Calculated properties

We ran r2SCAN+rVV10 on TiGeTe6 (C2/m) and found that its E_hull is 0.0 meV/atom, its cohesive energy (E_coh) is 3.34 eV per atom, its theoretical density is 6.18 g cm⁻³ and its ΔEf with SOC is -0.336 eV per atom. When TiGeTe6 (monoclinic) is measured, the density is 6.39 g/cm³ (single crystal, 113 K, X-ray density).